r²SCAN predicts that cubic Y4Ge3 (space group I-43d, no. 220) (pressurized to 1.5 GPa) has a unit-cell parameter a of 8.785 Å, a density of 5.618 g/cm3 and an average nearest-neighbor distance of 2.879 Å.
PBEsol predicts that monoclinic Ti3Se4 (space group C2/m, no. 12) (pressurized to 6 GPa) has a unit-cell parameter a of 13.08 Å, a lattice parameter b of 3.392 Å, a lattice parameter c of 6.273 Å, a density of 6.190 g/cm3, an average nearest-neighbor distance of 2.503 Å and a shortest Ti nearest-neighbour distance of 2.488 Å.